Relaxed structures from a DFT study of S on Ge's site at the perfect screw dislocation in Ge (Fd-3m)

They can include metastable forms and reference structures, such as a clean host or a free molecule. Learned potentials proposed many of the starting structures, and made any amorphous part.

The defect in the dipole's cell (Ge575S, charge -1, net moment 1 μB), relaxed in r2SCAN:
576
Lattice="21.2816 -19.7002 2.0054 20.7081 19.7002 -2.014 0 0 16.0607" pbc="T T T"
Ge 30.178 10.25 -0.993
Ge 27.847 9.464 -0.768
Ge 13.865 6.914 -0.671
Ge 13.867 9.376 -0.747
Ge 25.54 6.18 -0.558
Ge 16.186 10.215 -0.594
Ge 23.18 10.283 -0.564
Ge 16.177 12.677 -0.561
Ge 25.488 13.589 -0.602
Ge 18.56 6.139 -0.494
Ge 20.876 6.981 -0.48
Ge 20.86 9.442 -0.525
Ge 23.166 12.746 -0.512
Ge 18.495 13.513 -0.475
Ge 18.596 3.681 -0.346
Ge 18.464 15.973 -0.336
Ge 20.771 16.824 -0.307
Ge 14.196 -0.473 0.048
Ge 28.175 -0.357 0.038
Ge 16.456 0.38 -0.036
Ge 40.775 0.404 0.014
Ge 20.694 19.28 -0.045
Ge 5.83 0.471 0.094
Ge 33.436 0.32 0.164
Ge 25.775 -3.655 0.4
Ge 14.119 -2.937 0.373
Ge 5.712 2.92 0.379
Ge 36.053 3.64 0.437
Ge 28.097 -2.803 0.55
Ge 30.571 0.452 0.459
Ge 33.74 2.778 0.631
Ge 8.047 3.671 0.629
Ge 11.838 -3.874 0.67
Ge 8.048 6.152 0.727
Ge 30.458 -6.947 0.847
Ge 11.828 -6.294 0.753
Ge 31.36 6.971 0.896
Ge 10.36 9.43 0.99
Ge 31.362 9.432 0.964
Ge 9.474 -6.988 1.091
Ge 32.744 -6.028 1.136
Ge 10.363 6.959 1.079
Ge 32.733 -3.476 1.185
Ge 29.018 6.237 1.215
Ge 12.684 10.244 1.191
Ge 29.027 3.806 1.279
Ge 26.682 10.285 1.288
Ge 7.062 -2.776 1.444
Ge 12.757 2.798 1.4
Ge 15.055 6.108 1.382
Ge 17.362 9.405 1.43
Ge 24.355 9.465 1.424
Ge 26.675 12.755 1.351
Ge 15 13.513 1.424
Ge 15.077 3.646 1.542
Ge 22.051 6.165 1.535
Ge 17.375 6.945 1.484
Ge 24.369 7.004 1.456
Ge 19.681 10.244 1.48
Ge 19.666 12.704 1.525
Ge 21.981 13.546 1.52
Ge 4.747 -3.642 1.569
Ge 35.1 -2.844 1.567
Ge 26.743 2.899 1.59
Ge 10.756 -0.567 1.678
Ge 19.774 2.858 1.696
Ge 22.083 3.704 1.671
Ge 21.945 16.004 1.667
Ge 34.985 -0.393 1.942
Ge 26.761 0.432 1.887
Ge 17.554 -0.451 2.031
Ge 24.468 -0.397 1.976
Ge 2.274 0.437 1.996
Ge 12.975 0.37 1.963
Ge 19.858 0.403 1.974
Ge 37.31 0.403 2.032
Ge 6.97 -0.342 2.122
Ge 20.026 -16.84 2.289
Ge 22.335 -15.987 2.305
Ge 22.25 -3.694 2.297
Ge 17.603 -2.908 2.273
Ge 24.559 -2.844 2.336
Ge 22.317 -13.528 2.438
Ge 19.961 -6.996 2.438
Ge 22.275 -6.152 2.444
Ge 15.294 -3.752 2.381
Ge 37.26 2.848 2.382
Ge 4.539 3.738 2.392
Ge 17.655 -12.757 2.489
Ge 24.633 -12.687 2.511
Ge 17.652 -10.297 2.535
Ge 24.634 -10.225 2.541
Ge 19.969 -9.456 2.486
Ge 15.304 -6.209 2.525
Ge 15.336 -13.595 2.592
Ge 26.959 -6.919 2.61
Ge 10.626 -2.893 2.617
Ge 12.988 -9.493 2.746
Ge 26.951 -9.378 2.678
Ge 12.991 -7.043 2.747
Ge 29.323 -3.642 2.672
Ge 32.541 3.687 2.715
Ge 29.295 -6.115 2.801
Ge 9.201 3.005 2.763
Ge 32.543 6.142 2.844
Ge 30.177 10.267 3.028
Ge 9.102 0.594 3.051
Ge 30.116 0.616 3.059
Ge 33.956 -6.982 3.16
Ge 8.3 -6.13 3.17
Ge 11.551 6.116 3.157
Ge 8.315 -3.655 3.289
Ge 31.624 -2.814 3.306
Ge 30.196 3.027 3.26
Ge 11.555 3.644 3.308
Ge 13.873 6.942 3.336
Ge 27.854 7.011 3.278
Ge 13.862 9.412 3.252
Ge 27.849 9.472 3.273
Ge 16.187 10.224 3.416
Ge 23.175 10.274 3.447
Ge 16.173 12.685 3.444
Ge 25.482 13.574 3.401
Ge 18.551 6.132 3.518
Ge 25.534 6.191 3.462
Ge 20.87 6.974 3.53
Ge 20.856 9.435 3.487
Ge 23.163 12.735 3.5
Ge 18.492 13.52 3.539
Ge 36.262 -3.726 3.566
Ge 3.541 -2.839 3.638
Ge 16.271 2.821 3.611
Ge 25.558 3.731 3.584
Ge 38.578 -2.898 3.694
Ge 23.251 2.89 3.702
Ge 18.585 3.671 3.663
Ge 18.465 15.98 3.68
Ge 20.773 16.827 3.713
Ge 27.987 -0.327 3.927
Ge 3.371 -0.395 3.992
Ge 21.032 -0.419 4.006
Ge 38.535 -0.442 3.97
Ge 16.32 0.374 3.984
Ge 23.324 0.434 3.962
Ge 40.835 0.405 4.015
Ge 20.696 19.28 4.007
Ge 13.999 -0.488 4.097
Ge 33.982 0.389 4.09
Ge 5.632 0.455 4.072
Ge 23.515 -16.809 4.284
Ge 18.864 -16.016 4.337
Ge 18.771 -3.726 4.298
Ge 21.078 -2.874 4.27
Ge 18.794 -6.184 4.438
Ge 25.754 -3.642 4.41
Ge 14.117 -2.936 4.386
Ge 31.763 -0.533 4.394
Ge 5.709 2.918 4.394
Ge 18.837 -13.558 4.473
Ge 25.806 -13.505 4.521
Ge 21.152 -12.716 4.458
Ge 21.144 -10.256 4.495
Ge 23.462 -9.416 4.533
Ge 16.48 -7.023 4.521
Ge 23.456 -6.954 4.478
Ge 28.068 -2.774 4.524
Ge 36.066 3.657 4.455
Ge 14.167 -12.772 4.646
Ge 16.483 -9.481 4.559
Ge 25.774 -6.108 4.57
Ge 11.783 -3.686 4.646
Ge 33.747 2.817 4.613
Ge 28.128 -12.689 4.69
Ge 14.169 -10.32 4.706
Ge 28.13 -10.231 4.7
Ge 7.99 3.854 4.684
Ge 11.783 -6.165 4.754
Ge 8.001 6.273 4.757
Ge 30.459 -9.446 4.949
Ge 30.468 -6.985 4.869
Ge 31.351 6.972 4.911
Ge 10.365 9.421 5.007
Ge 31.355 9.433 4.981
Ge 9.468 -6.967 5.118
Ge 10.356 6.962 5.088
Ge 32.82 -6.277 5.184
Ge 32.839 -3.854 5.227
Ge 12.699 10.193 5.244
Ge 29.03 6.18 5.261
Ge 26.663 10.309 5.303
Ge 7.071 -2.818 5.428
Ge 12.768 2.761 5.446
Ge 29.028 3.713 5.357
Ge 15.05 6.099 5.393
Ge 17.36 9.404 5.443
Ge 24.347 9.468 5.442
Ge 26.659 12.766 5.372
Ge 22.041 6.169 5.55
Ge 17.373 6.94 5.5
Ge 24.356 7.007 5.473
Ge 19.681 10.243 5.495
Ge 19.666 12.705 5.539
Ge 15.015 13.485 5.455
Ge 21.985 13.547 5.535
Ge 4.751 -3.664 5.572
Ge 35.112 -2.922 5.594
Ge 26.709 2.921 5.612
Ge 15.084 3.629 5.56
Ge 9.067 0.547 5.694
Ge 19.763 2.86 5.708
Ge 22.071 3.709 5.685
Ge 21.951 16.008 5.684
Ge 26.792 0.468 5.905
Ge 17.551 -0.452 5.996
Ge 35.184 -0.466 5.994
Ge 6.848 -0.392 5.99
Ge 24.49 -0.389 6.005
Ge 19.838 0.404 5.959
Ge 37.442 0.381 6.045
Ge 12.861 0.327 6.127
Ge 2.287 0.433 6.069
Ge 20.046 -16.84 6.301
Ge 22.351 -15.994 6.318
Ge 22.248 -3.69 6.314
Ge 17.591 -2.907 6.279
Ge 15.287 -3.756 6.4
Ge 24.558 -2.838 6.357
Ge 37.276 2.826 6.385
Ge 4.538 3.734 6.406
Ge 22.327 -13.534 6.452
Ge 17.66 -12.75 6.507
Ge 24.641 -12.694 6.526
Ge 19.97 -9.451 6.504
Ge 19.961 -6.993 6.457
Ge 15.303 -6.213 6.532
Ge 22.276 -6.149 6.46
Ge 15.342 -13.585 6.615
Ge 17.653 -10.291 6.552
Ge 24.632 -10.236 6.555
Ge 26.948 -6.958 6.615
Ge 29.265 -3.675 6.646
Ge 9.2 2.87 6.631
Ge 12.979 -9.488 6.731
Ge 26.957 -9.423 6.684
Ge 12.981 -7.03 6.712
Ge 32.508 3.644 6.736
Ge 29.272 -6.143 6.801
Ge 10.629 -3.02 6.78
Ge 32.523 6.118 6.851
Ge 31.733 -0.626 6.983
Ge 30.171 10.262 7.043
Ge 10.729 -0.61 7.064
Ge 33.989 -7.06 7.239
Ge 8.279 -6.125 7.196
Ge 31.623 -3.044 7.159
Ge 11.53 6.104 7.167
Ge 8.277 -3.656 7.338
Ge 11.513 3.632 7.293
Ge 27.831 7.043 7.269
Ge 13.871 9.36 7.284
Ge 27.837 9.49 7.272
Ge 30.186 2.897 7.363
Ge 13.868 6.903 7.358
Ge 16.187 10.207 7.439
Ge 25.487 13.586 7.43
Ge 18.559 6.14 7.537
Ge 25.523 6.196 7.477
Ge 20.858 9.441 7.506
Ge 23.178 10.282 7.467
Ge 16.179 12.668 7.474
Ge 23.165 12.744 7.52
Ge 36.285 -3.757 7.589
Ge 3.558 -2.845 7.648
Ge 16.289 2.832 7.639
Ge 25.54 3.739 7.615
Ge 20.876 6.98 7.552
Ge 18.494 13.509 7.561
Ge 38.586 -2.909 7.722
Ge 23.234 2.893 7.717
Ge 18.598 3.681 7.686
Ge 18.463 15.969 7.707
Ge 20.769 16.821 7.731
Ge 33.844 0.317 7.947
Ge 38.537 -0.457 8.032
Ge 3.504 -0.397 8.027
Ge 20.98 -0.42 8.013
Ge 27.817 -0.395 8.013
Ge 16.462 0.384 7.996
Ge 23.275 0.435 7.961
Ge 20.681 19.273 8.015
Ge 14.201 -0.47 8.08
Ge 40.814 0.402 8.055
Ge 5.826 0.466 8.129
Ge 30.025 0.564 8.241
Ge 23.512 -16.809 8.313
Ge 18.872 -16.02 8.346
Ge 18.757 -3.725 8.31
Ge 21.062 -2.876 8.281
Ge 25.741 -3.671 8.422
Ge 14.121 -2.934 8.404
Ge 5.708 2.915 8.411
Ge 18.84 -13.563 8.484
Ge 25.808 -13.508 8.545
Ge 21.153 -12.722 8.468
Ge 21.142 -10.264 8.508
Ge 23.459 -9.424 8.546
Ge 16.467 -7.028 8.538
Ge 23.448 -6.966 8.492
Ge 18.781 -6.185 8.453
Ge 28.056 -2.827 8.548
Ge 36.068 3.623 8.452
Ge 16.473 -9.487 8.575
Ge 25.767 -6.133 8.578
Ge 33.753 2.759 8.584
Ge 14.147 -12.77 8.661
Ge 14.146 -10.302 8.717
Ge 28.123 -10.224 8.745
Ge 11.84 -3.871 8.702
Ge 8.044 3.663 8.661
Ge 28.121 -12.675 8.757
Ge 11.828 -6.29 8.785
Ge 8.043 6.141 8.759
Ge 30.458 -6.991 8.875
Ge 31.353 6.972 8.928
Ge 30.46 -9.454 8.963
Ge 10.356 9.408 9.024
Ge 31.359 9.434 8.995
Ge 9.473 -6.979 9.126
Ge 10.359 6.944 9.112
Ge 32.793 -6.239 9.194
Ge 32.82 -3.789 9.214
Ge 12.693 10.182 9.248
Ge 28.998 3.852 9.336
Ge 29.001 6.273 9.255
Ge 26.678 10.291 9.331
Ge 12.757 2.8 9.432
Ge 15.053 6.111 9.42
Ge 26.674 12.76 9.389
Ge 7.061 -2.775 9.476
Ge 17.375 6.944 9.518
Ge 24.365 7.008 9.499
Ge 17.362 9.403 9.466
Ge 24.352 9.469 9.461
Ge 19.68 10.243 9.514
Ge 15 13.483 9.471
Ge 4.746 -3.645 9.602
Ge 35.108 -2.944 9.6
Ge 26.717 2.915 9.621
Ge 15.076 3.648 9.577
Ge 22.049 6.166 9.572
Ge 19.665 12.702 9.561
Ge 21.98 13.545 9.554
Ge 10.758 -0.565 9.707
Ge 19.773 2.859 9.734
Ge 22.082 3.706 9.716
Ge 21.943 16.002 9.704
Ge 34.999 -0.494 9.958
Ge 24.383 -0.398 10.025
Ge 2.264 0.431 10.043
Ge 12.977 0.372 9.994
Ge 19.858 0.405 10.023
Ge 37.307 0.367 10.045
Ge 26.642 0.451 9.955
Ge 17.554 -0.449 10.071
Ge 6.969 -0.342 10.156
Ge 20.036 -16.842 10.322
Ge 22.341 -15.989 10.338
Ge 22.232 -3.702 10.323
Ge 17.602 -2.907 10.308
Ge 15.293 -3.752 10.414
Ge 24.534 -2.848 10.359
Ge 37.246 2.819 10.41
Ge 4.535 3.732 10.425
Ge 22.317 -13.532 10.469
Ge 17.654 -12.767 10.517
Ge 24.632 -12.694 10.541
Ge 19.964 -9.463 10.516
Ge 19.953 -7.003 10.467
Ge 22.266 -6.159 10.472
Ge 15.333 -13.607 10.614
Ge 17.646 -10.305 10.565
Ge 24.628 -10.236 10.57
Ge 26.942 -6.943 10.633
Ge 15.303 -6.209 10.557
Ge 10.626 -2.89 10.647
Ge 26.943 -9.397 10.704
Ge 29.276 -3.69 10.67
Ge 32.557 3.638 10.714
Ge 12.986 -9.494 10.777
Ge 12.99 -7.043 10.778
Ge 29.276 -6.155 10.814
Ge 30.077 0.578 10.808
Ge 9.2 3.005 10.795
Ge 32.546 6.108 10.855
Ge 9.101 0.595 11.082
Ge 30.178 10.267 11.06
Ge 33.975 -7.069 11.233
Ge 8.298 -6.125 11.203
Ge 31.636 -3.041 11.174
Ge 30.218 2.97 11.242
Ge 11.549 6.114 11.193
Ge 8.315 -3.651 11.322
Ge 11.553 3.643 11.342
Ge 27.862 7.005 11.335
Ge 13.861 9.404 11.316
Ge 27.851 9.47 11.314
Ge 13.872 6.937 11.386
Ge 25.482 13.577 11.436
Ge 25.539 6.19 11.502
Ge 20.855 9.435 11.521
Ge 16.188 10.218 11.456
Ge 23.174 10.276 11.483
Ge 16.174 12.677 11.49
Ge 23.163 12.736 11.533
Ge 36.257 -3.757 11.623
Ge 16.271 2.821 11.646
Ge 25.573 3.73 11.639
Ge 18.551 6.132 11.553
Ge 20.869 6.975 11.566
Ge 18.49 13.519 11.575
Ge 38.562 -2.909 11.738
Ge 3.539 -2.84 11.672
Ge 23.263 2.888 11.745
Ge 18.585 3.671 11.7
Ge 18.457 15.979 11.721
Ge 20.765 16.826 11.747
Ge 31.803 -0.711 11.896
Ge 28.002 -0.35 11.893
Ge 3.372 -0.396 12.03
Ge 16.318 0.374 12.021
Ge 23.336 0.435 12.044
Ge 20.676 19.28 12.04
Ge 13.997 -0.487 12.131
Ge 38.442 -0.458 12.05
Ge 21.04 -0.418 12.062
Ge 33.963 0.36 12.099
Ge 40.769 0.391 12.068
Ge 5.632 0.457 12.107
Ge 23.51 -16.815 12.321
Ge 18.774 -3.729 12.332
Ge 21.082 -2.876 12.307
Ge 18.852 -16.033 12.365
Ge 25.736 -3.653 12.419
Ge 14.117 -2.936 12.418
Ge 5.709 2.92 12.428
Ge 18.829 -13.572 12.503
Ge 21.145 -12.726 12.487
Ge 21.137 -10.265 12.526
Ge 23.447 -6.963 12.505
Ge 18.794 -6.188 12.47
Ge 28.046 -2.795 12.527
Ge 36.053 3.636 12.485
Ge 25.801 -13.512 12.553
Ge 16.48 -9.488 12.589
Ge 23.455 -9.425 12.562
Ge 16.479 -7.028 12.552
Ge 25.764 -6.12 12.593
Ge 33.731 2.8 12.644
Ge 14.165 -12.787 12.671
Ge 28.123 -12.698 12.721
Ge 14.165 -10.331 12.733
Ge 28.121 -10.243 12.73
Ge 11.782 -3.685 12.677
Ge 7.99 3.857 12.717
Ge 11.783 -6.164 12.785
Ge 8 6.277 12.79
Ge 30.441 -7.006 12.897
Ge 31.368 6.949 12.935
Ge 30.45 -9.463 12.977
Ge 10.359 9.431 13.043
Ge 31.36 9.416 13.003
Ge 9.467 -6.966 13.149
Ge 10.355 6.969 13.122
Ge 32.792 -6.312 13.215
Ge 32.815 -3.893 13.201
Ge 29.067 6.112 13.285
Ge 12.682 10.231 13.293
Ge 26.666 10.307 13.339
Ge 29.106 3.618 13.406
Ge 15.051 6.095 13.433
Ge 26.66 12.765 13.404
Ge 7.07 -2.815 13.458
Ge 12.767 2.76 13.479
Ge 17.372 6.939 13.534
Ge 24.361 7.004 13.51
Ge 17.362 9.402 13.479
Ge 24.35 9.465 13.474
Ge 19.682 10.243 13.527
Ge 15.004 13.499 13.489
Ge 4.752 -3.662 13.605
Ge 35.061 -2.926 13.626
Ge 26.761 2.893 13.647
Ge 15.083 3.626 13.596
Ge 22.045 6.167 13.583
Ge 19.669 12.705 13.57
Ge 21.987 13.55 13.565
Ge 9.07 0.549 13.724
Ge 19.769 2.858 13.742
Ge 22.078 3.708 13.722
Ge 21.953 16.011 13.712
S 30.986 -0.847 14.045
Ge 17.552 -0.455 14.032
Ge 6.853 -0.389 14.02
Ge 19.84 0.403 14.004
Ge 26.968 0.452 13.987
Ge 24.606 -0.384 14.055
Ge 37.24 0.344 14.125
Ge 2.273 0.435 14.099
Ge 34.901 -0.498 14.166
Ge 12.857 0.326 14.158
Ge 20.023 -16.853 14.339
Ge 22.269 -3.685 14.347
Ge 17.595 -2.909 14.312
Ge 22.334 -16.005 14.351
Ge 15.289 -3.758 14.431
Ge 24.587 -2.836 14.392
Ge 37.231 2.805 14.434
Ge 4.537 3.739 14.436
Ge 22.316 -13.544 14.484
Ge 17.654 -12.759 14.535
Ge 19.969 -9.454 14.534
Ge 19.966 -6.993 14.488
Ge 22.283 -6.147 14.492
Ge 15.336 -13.599 14.642
Ge 24.632 -12.703 14.557
Ge 17.652 -10.297 14.582
Ge 24.622 -10.246 14.586
Ge 26.924 -6.976 14.643
Ge 15.304 -6.215 14.563
Ge 26.946 -9.436 14.714
Ge 12.981 -7.034 14.741
Ge 29.168 -3.72 14.655
Ge 9.202 2.873 14.662
Ge 12.982 -9.494 14.76
Ge 29.242 -6.174 14.832
Ge 10.628 -3.02 14.81
Ge 32.541 3.657 14.796
Ge 32.545 6.123 14.882
Ge 31.477 -2.933 14.968
Ge 10.727 -0.611 15.095
Ge 8.279 -6.126 15.226
Ge 11.53 6.11 15.199
Ge 33.959 -7.003 15.298
Ge 11.514 3.636 15.325
Ge 27.856 7.007 15.287
Ge 8.276 -3.657 15.367
Ge 30.284 2.77 15.428
Ge 36.25 -3.743 15.628
Ge 25.569 3.721 15.642
Ge 3.559 -2.841 15.676
Ge 16.289 2.826 15.668
Ge 23.256 2.886 15.744
Ge 38.561 -2.903 15.753
Ge 3.51 -0.392 16.049
Ge 21.017 -0.419 16.04
Ge 23.331 0.428 15.988
Ge 38.48 -0.449 16.056
Ge 23.508 -16.807 16.343
Ge 18.769 -3.721 16.341
Ge 21.078 -2.873 16.313
Ge 18.839 -16.038 16.379
Ge 18.826 -13.575 16.517
Ge 21.143 -12.728 16.499
Ge 21.141 -10.266 16.54
Ge 23.457 -6.959 16.525
Ge 18.788 -6.181 16.483
Ge 25.809 -13.501 16.577
Ge 16.48 -9.481 16.605
Ge 23.459 -9.422 16.578
Ge 16.473 -7.023 16.567
Ge 25.778 -6.121 16.614
Ge 14.16 -12.762 16.692
Ge 14.154 -10.297 16.747
Ge 28.124 -12.661 16.788
Ge 28.127 -10.205 16.777
Ge 30.466 -9.421 16.996
